DFT results

crystal	case	functional	remark	forward activation barrier starting from the adsorbed reactant [eV]	ETS − E_separated reactants [eV]	Ea,rev [eV]	effective barrier, defined as the largest rise from any state to a later state [eV]
amorphous SiO2 with 1.4 free OH per nm²	ligand transfer O* + POCl3 → O-POCl2* + Cl*, which hands Cl to a top Si atom (originally bonded to 4 O), 1.45 nm² cell	RPBE//r²SCAN+rVV10	not checked against measurements; a lower path may exist; one patch of a glass that a learned potential made; the site is in a strained three-membered ring; the surface is metastable, as it has a lower form	2.10	2.38	3.11	2.38